Simulation summary

According to r2SCAN, Ag substituting for Si at the Lomer dislocation in cubic Si [Fd3̄m] (Burgers vector 1/2⟨110⟩, line along ⟨110⟩, glide plane (001), core structure: 5/7 ring, one defect per 15.4 Å of line) (remark: the crystal between the cell's cores is strongly sheared) has a d_NN(Ag) at the dislocation core, q = -1 of 2.53 Å, a Löwdin atomic charge of Ag at the dislocation core (defect charge state -1) of 0.67 e, a separation between the most favourable binding site and the centre of the dislocation core in charge state -1 of 2.9 Å and an excess Voronoi volume of its most stable site in the clean dislocation core, for charge state -1 of 20.7 %.